Calculated properties

1. Pt6AuSn [P4/mmm]: r2SCAN heat of formation -0.15 eV/atom